At the r2SCAN+rVV10 level, an unsupported (011) nanosheet comprising 8 cationic layers of orthorhombic Pca21-HfO2 (polar axis ∥ c, biaxial strain ε = -3%, uncapped) (remark: not checked against measurements) shows an energy of the equally strained crystal that it was cut from relative to the bulk monoclinic (P21/c) phase without strain of 125.4 meV per cation.

At the PBEsol on r2SCAN+rVV10 geometries level, a free-standing Hf0.5Zr0.5O2 slab (parent phase: tetragonal P42/nmc, orientation: (100), cation layers: 8) (indexing cell: 3.6 × 3.6 × 5.2 Å, cation order: alternating Hf/Zr planes, biaxial strain: -1.5%, adsorbates: none) (remark: not checked against measurements) shows an energy of the equally strained crystal that it was cut from relative to the bulk monoclinic (P21/c) phase without strain of 116.8 meV per cation.